formula; case; functional; remark; result
F-precovered Mo(110) (7.1 F per nm²) with adsorbed HCOOH; simulation cell of 1.12 nm² in the surface plane; optB88-vdW//rev-vdW-DF2; "the same calculation in rev-vdW-DF2 missed its lab check on clean surfaces; the layer rearranges into a higher form than its reference, and a lower one may exist"; "energy of adsorption (negative = exothermic) -1.33 eV; ΔΔE_ads vs. clean surface (positive = weaker binding) 0.39 eV"
HfBr4 adsorbed on TiN(111), with a full layer of NH in the places of the next N; coverage 1.08 per nm², intact; rev-vdW-DF2; "not checked against measurements; an idealized termination"; adsorption energy, defined as E(adsorbate/surface) − E(surface) − E(free adsorbate) -1.45 eV
Nb(N(CH3)2)5 on Si-terminated NbSi2(10-12); -; rev-vdW-DF2; this method missed its lab check; "energy of adsorption (negative = exothermic) -0.97 eV; formation energy taking Nb(s), CH4(g), NH3(g) and H2(g) as the reference states 8.01 eV"
CoCp2 adsorbed on β-Si3N4(0001) with 6.0 NH2 and 6.0 NH per nm²; molecular adsorbate, areal density 0.67 nm⁻²; RPBE-D3//r²SCAN+rVV10; not checked against measurements; adsorption energy, defined as E(adsorbate/surface) − E(surface) − E(free adsorbate) -0.52 eV
octafluorocyclobutane adsorbed on Si0.5Ge0.5(100)-(2×1), with one H on each dimer atom; molecular adsorbate, areal density 0.82 nm⁻²; ωB97M-V//r²SCAN+rVV10; "not checked against measurements; one random arrangement of the alloy"; adsorption energy, defined as E(adsorbate/surface) − E(surface) − E(free adsorbate) -0.35 eV
HNMe2 adsorbed on chlorinated rutile TiO2(110), with 2.6 terminal Cl and 2.6 bridging Cl per nm²; molecular adsorbate, areal density 0.87 nm⁻²; r²SCAN+rVV10; "not checked against measurements; depends on the slab's thickness"; adsorption energy, defined as E(adsorbate/surface) − E(surface) − E(free adsorbate) -1.63 eV
tris(N,N'-diisopropylformamidinato)indium adsorbed on bare Cu(111); molecular adsorbate, areal density 0.67 nm⁻²; vdW-DF2; the same calculation in r2SCAN+rVV10 missed its lab check; adsorption energy, defined as E(adsorbate/surface) − E(surface) − E(free adsorbate) -0.93 eV
BH2OC(CH3)(CHC(CH3)(O)) adsorbed on Ru(0001); -; rev-vdW-DF2; this method missed its lab check; "energy of adsorption (negative = exothermic) -2.72 eV; formation energy relative to BH3(g), H2O(g), CH4(g) and H2(g) 0.83 eV"